Simulation summary

We ran r2SCAN on NaHf4N5 (Immm) and found that its V/N is 12 Å³ per atom.
We ran r2SCAN on Mg5Pd (P-62m) and found that its V/N is 19 Å³ per atom.
When Pd13Zn3 (Amm2) is calculated with r2SCAN, the V/N is 15 Å³ per atom.
When AgZn2AlTe4 (I-42m) is calculated with r2SCAN+rVV10, the V/N is 29 Å³ per atom.